Simulation summary

HfAuAl (space group P-6m2), (11-20) surface, 8.8 Å film; MS1; work function φ: 4.6 eV
SrZnBiSb (space group No. 12), neutral Sb_Bi defect, 32-atom supercell; HSE06 hybrid DFT; computed HOMO-LUMO energy gap ΔEHL: 0.000 eV
V₁₂MoWMn₂ (space group No. 139); PET-OMat-S (machine-learned potential); E_f: -0.1 eV/atom
monoclinic BaBiO₃ (space group No. 12), Ti_Bi defect (site 2 of 2), 1 of 6 replaced; r²SCAN+D3(BJ); computed HOMO-LUMO energy gap ΔEHL: 0.000 eV
Zr₃Ti₃GeSi₂ (101̄0) surface (space group No. 189), 6.1 Å thick layer; GGA-PBEsol; computed Eg: 0.0 eV
Si₄CGe₃ (space group No. 115); BEEF-vdW; D(E) averaged from about 0.4 eV below to about 0.4 eV above EF: 0.075 states/eV per atom
TiNbCo₈Al₂ (space group No. 156); GGA-PBEsol; D(E) averaged from about 0.4 eV below to about 0.4 eV above EF: 1.253 states/eV per atom; electron spin polarization in an energy window around EF: -15.93 %; largest local magnetic moment (spin contribution): 0.884 Bohr magnetons
monoclinic InTaO₄; GGA-PBEsol; direction-averaged optical dielectric constant: 4.936; directionally averaged long-wavelength refractive index: 2.222
Ru₅AuGa₆ (space group No. 71); PET-OMAD-S (machine-learned potential); V/N: 14 Å³ per atom
ordered Hf₀.₂₅Ti₀.₇₅O₂ (space group No. 71), neutral Hf_Ti defect (site 1 of 2), 36-atom supercell; HSE06 hybrid DFT; computed maximum bandgap in the neighbourhood of the Fermi energy: 3.610 eV; computed HOMO-LUMO energy gap ΔEHL: 3.610 eV
YbAu₂Si₂, (100)-oriented film, ≈11 Å thick, Au → Pt substitution at the outermost Au sites; GGA-PBEsol; computed Eg: 0.0 eV
CaPtGe (101̄0) surface (space group No. 189), 18.2 Å thick layer; GGA-PBEsol; D(E) averaged from about 0.2 eV below to about 0.2 eV above EF: 0.442 states/eV per atom